m-hafnium dioxide, substitutional Lu on the Hf site next to substitutional W on the Hf site, charge +1 | r2SCAN meta-GGA (remark: such values missed their lab check) | initial-state O 1s core-level shift ΔEB with respect to the perfect crystal for the atom at 1.2 Å from the defect centre 0.80 eV | initial-state O 1s core-level shift ΔEB with respect to the perfect crystal for the atom at 1.3 Å from the defect centre 1.27 eV | initial-state O 1s core-level shift ΔEB with respect to the perfect crystal for the atom at 2.4 Å from the defect centre 1.51 eV | initial-state O 1s ΔBE referenced to the defect-free host (1 atom, distance to defect center 2.6 Å, algebraic minimum over 2 nonequivalent sites at that distance) -0.20 eV | initial-state ΔEB(O 1s) w.r.t. perfect crystal (one atom at r = 2.6 Å from defect center, higher-valued of 2 site types at this r) 0.38 eV | initial-state O 1s core-level shift ΔEB with respect to the perfect crystal for the atom at 2.7 Å from the defect centre 0.08 eV